First-principles data

With r²SCAN, we obtain for NbRu$_{5}$Al$_{4}$ (P4/mmm, tetragonal) an a-axis lattice constant of 3.043 Å, a cell parameter along the c axis of 14.96 Å, a ρ of 8.468 g/cm^3, an average nearest-neighbour interatomic distance of 2.603 Å and a closest atom–atom distance of 2.566 Å.